Nb9TeSe5 (space group Fmm2) was studied in rev-vdW-DF2, where its E_mix (ref. Nb3Te2 and Nb3Se2, both I4/mmm) equals 3.299 meV per atom.